amorphous In-Ga-Zn oxide (In:Ga:Zn = 1:3:2), In atom (bonded to 5 O; 3.44 Å from the defect) at an O vacancy (charge +2; the missing O was bonded to 1 In and 2 Ga; nearest metals Ga at 2.4 Å, In at 2.5 Å, Ga at 2.5 Å, Zn at 2.9 Å and Zn at 3.3 Å)
functional: LAK on r2SCAN geometries
remark: such values missed their lab check, which had only other elements; a learned potential made the glass
¹¹⁵In nuclear quadrupole coupling constant (C_Q): -190 MHz

amorphous In-Ga-Zn oxide (In:Ga:Zn = 3:1:1), In atom (with a share of the trapped electrons; neighbours O at 2.13, 2.13 and 2.18 Å; nearest metal Ga at 2.60 Å; 2.73 Å from the defect) at interstitial H (charge -1; as a hydroxyl; nearest metals In at 2.7 Å, In at 2.7 Å, In at 2.7 Å, In at 2.8 Å and Ga at 3.1 Å)
functional: LAK on r2SCAN geometries
remark: such values missed their lab check, which had only other elements; a learned potential made the glass; metals trap two of the electrons, and in HSE06 such forms are almost never as stable as charge +1; includes a lasting rearrangement of the glass
¹¹⁵In nuclear quadrupole coupling constant (C_Q): -426 MHz
η (EFG): 0.24